Calculated properties

formula  system  functional  remark  shortest bond from adsorbate Zn to surface Mo [Å]
ZnMe2 adsorbed on bare Mo(110)  molecular adsorbate, areal density 0.89 nm⁻²  rev-vdW-DF2  at best metastable, as a reacted form is lower in r2SCAN+rVV10  2.61